α-cristobalite SiO2(101) with 4.9 single silanols per nm², band of the Si-O stretch of OH bonded to Si (mixed with the bend of OH bonded to Si; motion of the slab's own bonds; 8 modes per cell) at the reacting site before the step O-H* + SiPh(OMe)3 → O-SiPh(OMe)2* + MeOH, 1.6 nm² cell / GGA-PBEsol (remark: not checked against measurements) / integrated IR absorption intensity per cell, polarised along the surface normal 510 km/mol